Calculated properties

* a (100) superlattice of anatase TiO2 and HfO2, 2 and 1 cation planes in turn, stress-free, space group Imma, the ideal anatase cell's axes, single domain at 0 K and fixed strain: PBEsol (remark: the same calculation in r2SCAN+rVV10 missed its lab check; functionals give different space groups) mean static dielectric constant ε0 63.9, static k value (out of plane) 52.3, static k-value in the a direction 52.3, total (electronic + ionic) dielectric constant along b 114, static permittivity parallel to the c axis 25.7
* m-Hf0.5Zr0.5O2 (space group P21/c) with substitutional Al at 6.25% and Ti at 3.12% of cation sites plus charge-compensating vacancies at 1.56% of O sites, fully relaxed Zr15Hf14Al2TiO63 supercell, one special quasi-random structure: LDA mean static relative permittivity at constant strain 18.7, lowest principal static κ at fixed strain 15.4, median principal value of the static relative permittivity tensor, constant strain 19.3, largest principal static εr at constant strain 21.4
* Hf0.5Zr0.5O2:Y,P (6.25 and 6.25 cat%, respectively) in the monoclinic P21/c phase, fully relaxed Hf14Zr14Y2P2O64 supercell, one special quasi-random structure: r2SCAN mean static relative permittivity at constant strain 18.6, lowest principal static κ at fixed strain 15.7, median principal value of the static relative permittivity tensor, constant strain 18.0, largest principal static εr at constant strain 22.1
* polar Pca2₁ HfO2 containing Nd on 6.25% of cation sites together with compensating O-site vacancies on 1.56% of O sites, (001) thin film under 0% biaxial strain, one quasirandom Hf30Nd2O63 supercell: PBEsol (remark: not checked against measurements) mean static relative permittivity at constant strain 22.9, low-frequency dielectric constant along the growth direction at constant strain 23.7, mean high-frequency relative permittivity 5.10, ε11^S (static, a = long axis) 20.4, ε22(0), electronic plus ionic, at fixed strain 24.7, static relative permittivity εr along the polar c-axis at constant strain 23.7
* (110)-oriented SrTiO3/SrHfO3 perovskite superlattice, alternating 2 and 2 cation layers, stress-free, SG Pc (No. 7), pseudocubic a ≤ b, single-domain, T = 0 K, clamped lattice: LDA (remark: the same calculation in r2SCAN+rVV10 missed its lab check; the cell is polar, so this may be a frozen ferroelectric's response; omits the quantum motion that keeps real SrTiO3 non-polar) mean static dielectric constant ε0 48.6, static k value (out of plane) 61.1, static k-value in the a direction 56.9, total (electronic + ionic) dielectric constant along b 56.9, static permittivity parallel to the c axis 32.2
* perovskite SrTiO3 with 6 Ca for Sr and 6 Zr for Ti in 8 formula units, one quasi-random cell, stress-free, space group P1, pseudocubic axes a ≤ b ≤ c, single domain at 0 K and fixed strain: PBEsol (remark: the same calculation in r2SCAN+rVV10 missed its lab check; the perovskite cell's tilts and polarity may come from its cation order; the cell is polar, so this may be a frozen ferroelectric's response; omits the quantum motion that keeps real SrTiO3 non-polar) mean static dielectric constant ε0 54.2, static k-value in the a direction 78.7, total (electronic + ionic) dielectric constant along b 50.5, static permittivity parallel to the c axis 33.4
* polar Pca2₁ Hf0.25Zr0.75O2 containing Mg on 3.12% of cation sites together with compensating O-site vacancies on 1.56% of O sites, fully relaxed Zr24Hf7MgO63 supercell, one special quasi-random structure: r²SCAN+rVV10 mean static relative permittivity at constant strain 24.0, ε11^S (static, a = long axis) 20.5, ε22(0), electronic plus ionic, at fixed strain 25.3, static relative permittivity εr along the polar c-axis at constant strain 26.2
* Sc-doped m-Hf0.75Zr0.25O2 (P21/c), 12.5 cat% Sc, with 3.12% compensating O vacancies, fully relaxed Hf21Zr7Sc4O62 supercell, one special quasi-random structure: PBEsol mean static relative permittivity at constant strain 18.3, lowest principal static κ at fixed strain 15.6, median principal value of the static relative permittivity tensor, constant strain 19.1, largest principal static εr at constant strain 20.1
* Na-doped, O-deficient tetragonal HfO2 (P42/nmc) with Na on 6.25% of cation sites and compensating vacancies on 4.69% of O sites, fully relaxed Hf30Na2O61 supercell, one special quasi-random structure: LDA (remark: the same calculation in r2SCAN+rVV10 missed its lab check; the tetragonal cell is distorted, and is tetragonal only on average) mean static relative permittivity at constant strain 26.0, lowest principal static κ at fixed strain 22.8, median principal value of the static relative permittivity tensor, constant strain 23.2, largest principal static εr at constant strain 32.1
* vacancy-compensated C-doped tetragonal HfO2 (P42/nmc), with C on 1.56% of anion sites and vacancies on 1.56% of O sites, fully relaxed Hf32CO62 supercell: r2SCAN (remark: the same calculation in r2SCAN+rVV10 missed its lab check; the tetragonal cell is distorted, and is tetragonal only on average; the cell is held, and may deform if free; functionals disagree widely) mean static relative permittivity at constant strain 33.4, lowest principal static κ at fixed strain 19.8, median principal value of the static relative permittivity tensor, constant strain 33.7, largest principal static εr at constant strain 46.7
* 16-formula-unit rock-salt MgO supercell with 1 Zr_Mg and 1 V_Mg, lowest-energy ordering found, stress-free, I4/mmm symmetry, pseudocubic a ≤ b ≤ c, single-domain clamped crystal at 0 K: r²SCAN+rVV10 with PBEsol's Born charges and ε∞ (remark: this method missed its lab check; r2SCAN+rVV10 misses the rise in permittivity seen in real (Be,Mg)O films) mean static dielectric constant ε0 11.3, static k-value in the a direction 11.2, total (electronic + ionic) dielectric constant along b 11.2, static permittivity parallel to the c axis 11.5
* HfO2:(Ca,W) in the polar Pca2₁ phase, on 6.25% and 6.25% of cation sites respectively, fully relaxed Hf28Ca2W2O64 supercell, one special quasi-random structure: r2SCAN mean static relative permittivity at constant strain 23.4, ε11^S (static, a = long axis) 20.3, ε22(0), electronic plus ionic, at fixed strain 25.7, static relative permittivity εr along the polar c-axis at constant strain 24.1
* HfO2:(La,P) in the polar Pca2₁ phase, on 3.12% and 3.12% of cation sites respectively, fully relaxed Hf30LaPO64 supercell, one special quasi-random structure: r²SCAN+rVV10 mean static relative permittivity at constant strain 22.1, ε11^S (static, a = long axis) 19.1, ε22(0), electronic plus ionic, at fixed strain 23.9, static relative permittivity εr along the polar c-axis at constant strain 23.4
* m-ZrO2 (space group P21/c) with substitutional Y at 3.12% and Gd at 3.12% of cation sites plus charge-compensating vacancies at 1.56% of O sites, fully relaxed Zr30YGdO63 supercell, one special quasi-random structure: HSE06 mean static relative permittivity at constant strain 19.1, lowest principal static κ at fixed strain 16.5, median principal value of the static relative permittivity tensor, constant strain 19.5, largest principal static εr at constant strain 21.2
* Y/V co-doped tetragonal ZrO2 (P42/nmc) with 6.25% Y and 6.25% V on the cation sites, fully relaxed Zr28Y2V2O64 supercell, one special quasi-random structure: r²SCAN+rVV10 (remark: this method missed its lab check) mean static relative permittivity at constant strain 36.7, lowest principal static κ at fixed strain 22.9, median principal value of the static relative permittivity tensor, constant strain 42.0, largest principal static εr at constant strain 45.4
* tetragonal (P42/nmc) ZrO2 with Ca on 6.25% of the cation sites and Ta on 12.5% of the cation sites, stress-free, one quasi-random Zr26Ta4Ca2O64 cell: r2SCAN (remark: the same calculation in r2SCAN+rVV10 missed its lab check; the tetragonal cell is distorted, and is tetragonal only on average; the cell is held, and may deform if free; linear only in small fields; functionals disagree widely) mean static relative permittivity at constant strain 45.2, lowest principal static κ at fixed strain 19.0, median principal value of the static relative permittivity tensor, constant strain 44.5, largest principal static εr at constant strain 72.2